First-principles data

GaZnLa (Imm2, No. 44)
functional: PET-OMat-S (machine-learned potential)
formation energy per atom: -0.55 eV/atom

Au₃YB₂ (P6/mmm, No. 191)
functional: RPA@r2SCAN
formation energy per atom: 0.19 eV/atom